Crystal, Symmetry, System, Theory, Result
MgSiN2, R-3m, "(11-20) surface, 4.2 Å film", r2SCAN+rVV10, valence band maximum below the vacuum level 4.13 eV
orthorhombic CoPd2Ni, Pmmm, -, DFT-PBEsol, mean density of states in a window of roughly ±0.2 eV centred on EF 1.188 states/eV per atom; Fermi velocity averaged over the Fermi surface 2.819 10⁵ m/s; DOS spin polarization near EF -72.10 %; maximum local spin moment 2.036 μ_B
alpha-NaFeO2-type SrHfN2, R-3m, "(11-20) surface, 4.9 Å film", PW91, calculated minimum vertical band gap 0.179 eV
monoclinic TaNb2P3, Cm, "neutral tantalum vacancy (VTa) (site 1 of 2), 36-atom supercell", DFT-PBEsol, average outward relaxation of the first-neighbor shell around the defect -0.051 Å; largest atomic shift in the host crystal 0.089 Å
zircon-type yttrium orthovanadate(110) slab, -, thickness t = 5.0 Å, DFT-PBEsol, E_vac − E_CBM 4.45 eV
trigonal ReRu(10-10) slab, P-3m1, thickness t = 4.8 Å, DFT (LDA), mean density of states in a window of roughly ±0.2 eV centred on EF 1.254 states/eV per atom
half-Heusler TiIrSb, F-43m, -, PET-OMat-S (machine-learned potential), volume per atom 19.6 Å³/atom
rhombohedral SnGeSb2(11-20) slab, R3m, thickness t = 9.7 Å, DFT-PBEsol, work function φ 4.52 eV
Sn2Si4C5Ge, Pm, -, DFT-PBE, mean density of states in a window of roughly ±0.4 eV centred on EF 0.086 states/eV per atom
orthorhombic rubidium trisulfide (Rb2S3), Cmc21, "(100) surface, thickness t = 3.7 Å", DFT-PBE, E_vac − E_CBM 2.96 eV
monoclinic Ni2PI(010) slab, Cm, thickness t = 7.4 Å, SevenNet-0 (machine-learned potential), surface energy σ 0.41 J m⁻²
tetragonal CaLi2(100) slab, I4/mmm, thickness t = 5.7 Å, PW91, work function φ 2.81 eV